Calculated properties

In the lab, ZrNiSn (F-43m) shows a density of 7.81 g/cm³ (MgAgAs type, X-ray density, X-ray powder diffraction). Calculations on half-Heusler ZrNiSn (space group F-43m) with r²SCAN yield a density of 7.81 g/cm³, a decomposition energy (negative if stable) of -204 meV atom⁻¹ and a crystal binding energy relative to isolated atoms of 5.29 eV per atom.
With r²SCAN, we obtain for Cd2PI (space group P41212, #92) a V/N of 33.8 Å³ per atom.
With r²SCAN+U, we obtain for Ni6Ba5O12 (space group P1, #1) (remark: the magnetic order is undecided) a largest atomic magnetic moment of 0.78 μ_B, a saturation magnetization of 0.00 T and a magnetic energy difference ΔE = E_other − EFM (lowest-energy other order) of -0.7 meV per magnetic atom.
With HSE, we obtain for SnCdCuGeSiAs5 (space group P1, #1) a calculated minimum direct energy gap of 0.65 eV.